First-principles data

* hexagonal Ba-Na compound BaNa₉(112̄0) in No. 187, d_slab = 7.8 Å: DFT (PBE) E_vac − E_F 2.62 eV